At the r²SCAN+rVV10 level, strontium aluminum antimonide (SrAl2Sb2) (R-3m) (calculated at 300 K) shows a median free path (heat carriers) of 44 nm, a median speed (heat carriers) of 2.2 km/s and a median lifetime (heat carriers) of 19 ps.

At the r²SCAN+rVV10 level, silver zinc indium selenide (AgZnInSe3) (Cm) (calculated at 300 K) shows a frequency below which heat is carried (50%) of 32 cm-1 and a frequency below which heat is carried (90%) of 87 cm-1.

At the r2SCAN meta-GGA level, thallium thiocyanate (TlSCN) (Pbcm) shows an isochoric specific heat at 298 K of 0.302 J/(g K).

At the r2SCAN meta-GGA level, dysprosium copper tungsten oxide (DyCuW2O8) (P-1) shows a highest polar longitudinal frequency of 916 cm-1.